- BaB6 (barium hexaboride) in Pm-3m, barium-site cesium, 1 in every 4 substituted: TPSS (remark: doubtful) net spin moment of the cell 0.334 μB, largest spin moment on one atom 0.006 μB
- ordered W0.25Mo0.75Se0.5Te1.5 in P-6m2, selenium-site bromine, 1 in every 6 substituted: rev-vdW-DF2 (remark: doubtful) net spin moment of the cell 0.358 μB, largest spin moment on one atom 0.079 μB
- ordered LiTa0.5Nb0.5O3 in R3, tantalum-site tin, 1 in every 4 substituted: DFT (LDA) net spin moment of the cell 0.999 μB, largest spin moment on one atom 0.151 μB
- HfSnMoS6, In substituting for Sn in a sheet, 1 in 4: DFT-r2SCAN (remark: doubtful: the moment doesn't fit the electron count, so bands are partly filled on this k-mesh) net spin moment of the cell 2.5 μB, largest spin moment on one atom 1.357 μB
- BeBr2 in P3121, neutral Br interstitial, 27-atom cell: DFT-PBE net spin moment of the cell 1 μB, largest spin moment on one atom 0.346 μB
- Sb2SeTe2, neutral antimony vacancy in a sheet, periodic cell with 35 atoms: PBE+D3(BJ) (remark: doubtful: the moment doesn't fit the electron count, so bands are partly filled on this k-mesh) net spin moment of the cell 0.702 μB, largest spin moment on one atom 0.090 μB
- Na2CO3 in C2/m, B substituting for C, 25% B: PW91 net spin moment of the cell 0.981 μB, largest spin moment on one atom 0.195 μB
- ScGa2Al3N6 in Cm, neutral gallium vacancy (site 1 of 2), periodic cell with 36 atoms: DFT-PBE net spin moment of the cell 3.001 μB, largest spin moment on one atom 0.433 μB
- LiF in Fm-3m, Pd substituting for Li, 1 in 27: DFT-PBEsol net spin moment of the cell 1 μB, largest spin moment on one atom 0.746 μB
- ordered In0.5Al0.5N in P3m1, neutral indium vacancy (site 1 of 3), periodic cell with 36 atoms: DFT-PBEsol (remark: doubtful: the moment doesn't fit the electron count, so bands are partly filled on this k-mesh) net spin moment of the cell 2.839 μB, largest spin moment on one atom 0.486 μB
- defect chalcopyrite cadmium gallium telluride, cadmium-site copper, 1 in every 5 substituted: DFT-HSE06 net spin moment of the cell 1 μB, largest spin moment on one atom 0.156 μB
- AlBNP in P3m1, neutral hydrogen interstitial, periodic cell with 36 atoms: mBJ (remark: doubtful: the moment doesn't fit the electron count, so bands are partly filled on this k-mesh) net spin moment of the cell 0.556 μB, largest spin moment on one atom 0.037 μB